Calculated properties

crystal & space group & functional & remark & result \\
\hline
CoFeTi$_4$ & P4/mmm & r²SCAN & - & interband ε$_2$ averaged over 800–2500 nm 32 \\
Ca$_2$GaPt$_4$Zn$_3$ & P$\bar{4}$m2 & r²SCAN & - & Drude plasma energy ħΩ_p 4.44 eV; Fermi-surface rms average of v$_F$ 6.42 ×10⁵ m/s; figure of merit ρ$_{0λ}$ 17.1 ×10⁻¹⁶ Ω m²; ω$_p$,min 3.77 eV; plasma frequency along the direction where it is highest 4.73 eV; electrical resistivity times electron mean free path (ρ·λ) for transport along the best axis 15.0 ×10⁻¹⁶ Ω m² \\
K3ZrS3 & C2/m & HSE & - & calculated minimum direct band gap 1.15 eV; calculated E$_g$^SOC 0.93 eV \\
BrNbSe & R3m & r2SCAN shifted to the HSE06 gap & - & calculated absorption edge offset above E$_g$ 0.28 eV; direct absorption edge (α = 10 μm⁻¹) 1.66 eV; direct optical absorption coefficient α at λ = 589 nm 27 per μm; photovoltaic efficiency limit of a 0.5 μm film from direct optical transitions 24.7 % \\
HfPd5P & P4/mmm & r²SCAN & metallic, and in good metals electrons carry most of the heat & Pugh's ductility index (B/G) 3.27; longitudinal wave speed c$_L$ 4.79 km/s; transverse speed of sound 2.23 km/s; average elastic wave velocity v$_m$ 2.52 km/s; Debye temperature (Θ$_D$) 300 K; minimum phonon thermal conductivity 0.83 W m-1 K-1 \\
In$_4$IrPdSr$_2$ & Amm2 & r²SCAN & - & Drude plasma energy ħΩ_p 3.92 eV; Fermi-surface rms average of v$_F$ 5.89 ×10⁵ m/s; figure of merit ρ$_{0λ}$ 19.5 ×10⁻¹⁶ Ω m²; ω$_p$,min 3.27 eV; plasma frequency along the direction where it is highest 4.35 eV; electrical resistivity times electron mean free path (ρ·λ) for transport along the best axis 15.9 ×10⁻¹⁶ Ω m² \\
FeNiSn$_4$ & P4/mcc & r²SCAN & - & mean atomic volume 19.0 A^3/atom \\
Li$_4$NaO$_5$Ta & C2/m & r2SCAN shifted to the HSE06 gap & - & direct absorption edge (α = 1 μm⁻¹) 5.50 eV; calculated absorption edge offset above E$_g$ 0.15 eV; direct absorption edge (α = 10 μm⁻¹) 5.86 eV; direct optical absorption coefficient α at λ = 589 nm 0.00 per μm; photovoltaic efficiency limit of a 0.5 μm film from direct optical transitions 0.0 % \\